Simulation summary

Mg(OH)2/MoSeTe vdW heterojunction
functional: r2SCAN+rVV10 with HSE06 band edges
electron barrier from the lower sheet into the upper: 2.36 eV

SnS2 on antimonene
functional: r2SCAN+rVV10 with HSE06 band edges
remark: unreliable, as it has next to no gap
electron barrier from the lower sheet into the upper: -1.44 eV

CaFI on MoSSe
functional: r2SCAN+rVV10 with HSE06 band edges
electron barrier from the lower sheet into the upper: 1.84 eV

SnSb2Te4/MoSi2N4 vdW heterojunction
functional: r2SCAN+rVV10 with HSE06 band edges
electron barrier from the lower sheet into the upper: -0.769 eV

ZrSe2/HfSSe vdW heterojunction
functional: r2SCAN+rVV10 with HSE06 band edges
electron barrier from the lower sheet into the upper: -0.118 eV

ZrSe2/SiH vdW heterojunction
functional: r2SCAN+rVV10 with HSE06 band edges
electron barrier from the lower sheet into the upper: -2.29 eV

BiITe/PtTeS vdW heterojunction
functional: r2SCAN+rVV10 with HSE06 band edges
electron barrier from the lower sheet into the upper: 0.403 eV

BN/PtTeS vdW heterojunction
functional: r2SCAN+rVV10 with HSE06 band edges
electron barrier from the lower sheet into the upper: 4.20 eV

MoSe2/ZrNI vdW heterojunction
functional: r2SCAN+rVV10 with HSE06 band edges
electron barrier from the lower sheet into the upper: 0.401 eV

Mo0.25W0.75Te2/WTe2 vdW heterojunction
functional: r2SCAN+rVV10 with HSE06 band edges
electron barrier from the lower sheet into the upper: -0.00627 eV

MoSeS/HfNCl vdW heterojunction
functional: r2SCAN+rVV10 with HSE06 band edges
electron barrier from the lower sheet into the upper: -0.269 eV

WSeTe/HfNI vdW heterojunction
functional: r2SCAN+rVV10 with HSE06 band edges
electron barrier from the lower sheet into the upper: 0.692 eV

WSi2N4/phosphorene vdW heterojunction
functional: r2SCAN+rVV10 with HSE06 band edges
electron barrier from the lower sheet into the upper: 0.851 eV

BN/WTeSe vdW heterojunction
functional: r2SCAN+rVV10 with HSE06 band edges
electron barrier from the lower sheet into the upper: 2.83 eV

InOCl/PtO2 vdW heterojunction
functional: r2SCAN+rVV10 with HSE06 band edges
electron barrier from the lower sheet into the upper: 0.351 eV

ZrNCl/GeI2 vdW heterojunction
functional: r2SCAN+rVV10 with HSE06 band edges
electron barrier from the lower sheet into the upper: -0.950 eV